DFT results

According to r2SCAN+D4, (SCl2)(POCl3) (space group P1) has a volume of 27.0 Å³/atom. At the r2SCAN+rVV10 level, Pb2F7 (space group No. 87) shows a density of 6.61 g/cm³ and a cohesive energy of 3.52 eV/atom. According to DFT (r2SCAN), alpha-Ca(BH4)2 (space group No. 70) has an electronic permittivity by r2SCAN of 2.61. According to DFT (r2SCAN), Fe3CoB2 (space group No. 42) has a shear modulus of 142 GPa and a Young's modulus of 358 GPa.